{"formula": "Ba2Sr6Ti5Re3O24", "sg": "P4/mmm", "xc": "r2SCAN+U", "formation energy [eV per atom]": -3.06}
{"formula": "In3O3Sc", "sg": "P31m", "xc": "r2SCAN", "formation energy [eV per atom]": -1.93}
{"formula": "NO5Ta", "sg": "P2_1/c", "xc": "r2SCAN+rVV10", "formation energy [eV per atom]": -1.63}
{"formula": "BIn4", "sg": "C2/m", "xc": "r2SCAN", "formation energy [eV per atom]": 0.06}
{"formula": "AuHfInO5", "sg": "P2_1", "xc": "r2SCAN", "formation energy [eV per atom]": -2.03}
{"formula": "MgO3V2", "sg": "Immm", "xc": "r2SCAN+U", "formation energy [eV per atom]": -2.43}
{"formula": "ordered PbZr0.5Ti0.5O3", "sg": "I4mm", "xc": "r2SCAN", "formation energy [eV per atom]": -2.61}
{"formula": "K3S6Sc2Tl", "sg": "C2/m", "xc": "HSE06", "formation energy [eV per atom]": -1.49}
{"formula": "Hf6Zr2C", "sg": "P-3m1", "xc": "r2SCAN", "formation energy [eV per atom]": -0.23}
{"formula": "O7V3", "sg": "P1", "xc": "r2SCAN", "formation energy [eV per atom]": -2.47, "experiment": "O7V3 (C2/c): formation enthalpy -2327.9 kJ/mol (298 K)"}
{"formula": "CoGaNbS5", "sg": "P2_1/m", "xc": "r2SCAN+rVV10", "formation energy [eV per atom]": -0.84}
{"formula": "O2SbTi", "sg": "C2/c", "xc": "r2SCAN+U", "formation energy [eV per atom]": -2.42}
{"formula": "Fe2O2(OH)2·H2O", "sg": "P2_1", "xc": "r2SCAN+U+rVV10", "formation energy [eV per atom]": -1.36}
{"formula": "FeH4Mo2NO8", "sg": "Pnma", "xc": "r2SCAN+U", "formation energy [eV per atom]": -1.45}
{"formula": "AuCs2In5Rb6Tl6", "sg": "R-3", "xc": "r2SCAN+rVV10", "formation energy [eV per atom]": -0.24}
{"formula": "FeMnSe2", "sg": "I-42d", "xc": "r2SCAN", "formation energy [eV per atom]": -0.61}
{"formula": "AsBiS3", "sg": "Pnma", "xc": "r2SCAN+rVV10", "formation energy [eV per atom]": -0.27}
{"formula": "CdI2O", "sg": "P-1", "xc": "r2SCAN+rVV10", "formation energy [eV per atom]": -0.68}
{"formula": "LaN4ScSr3", "sg": "C2/c", "xc": "r2SCAN", "formation energy [eV per atom]": -1.15}
{"formula": "Cu4OI2", "sg": "C2", "xc": "r2SCAN+rVV10", "formation energy [eV per atom]": -0.29}
{"formula": "NiW2O7", "sg": "P1", "xc": "r2SCAN+U+rVV10", "formation energy [eV per atom]": -1.87}
{"formula": "Bi2CaSe3Te", "sg": "P2/m", "xc": "r2SCAN", "formation energy [eV per atom]": -0.92}
{"formula": "NiO5SiTi", "sg": "P1", "xc": "r2SCAN+U", "formation energy [eV per atom]": -2.68}
{"formula": "Ba2MoN2", "sg": "Ibam", "xc": "r2SCAN", "formation energy [eV per atom]": -0.54}
{"formula": "NbO5Sc2", "sg": "Pmmn", "xc": "r2SCAN", "formation energy [eV per atom]": -3.27}
{"formula": "CuHf2O5", "sg": "Pc", "xc": "r2SCAN", "formation energy [eV per atom]": -2.99}
{"formula": "AgAs2Mn5", "sg": "Pmmn", "xc": "r2SCAN+rVV10", "formation energy [eV per atom]": -0.27}
{"formula": "NpPd2Sb", "sg": "P21/c", "xc": "r2SCAN+rVV10", "formation energy [eV per atom]": -0.73}
{"formula": "Fe2PbRu3Y12", "sg": "Immm", "xc": "r2SCAN", "formation energy [eV per atom]": -0.26}
{"formula": "GeRh2Sn6", "sg": "P-3m1", "xc": "r2SCAN", "formation energy [eV per atom]": -0.19}
{"formula": "Cu2NiZr", "sg": "P4/mmm", "xc": "r2SCAN", "formation energy [eV per atom]": 0.01}
{"formula": "Sr3Al5P", "sg": "Pmmn", "xc": "r2SCAN", "formation energy [eV per atom]": -0.51}